Q: What does r2SCAN give for UIr2Si2 (space group P4/nmm)?
A: The resistivity–mean free path product along the worst axis is 38.8 ×10⁻¹⁶ Ω m².

Q: What does r2SCAN give for ZnTi10Sb5 (space group I422)?
A: The resistivity–mean free path product along the worst axis is 37.9 ×10⁻¹⁶ Ω m².

Task: estimate the r2SCAN result for RhNiY6 (space group Pmc21).
Answer: resistivity–mean free path product along the worst axis 60.7 ×10⁻¹⁶ Ω m² and degree of transport spin polarisation 5 %

Q: What does r2SCAN give for Pd4MgSc2La (space group R-3m)?
A: The resistivity–mean free path product along the worst axis is 27.5 ×10⁻¹⁶ Ω m².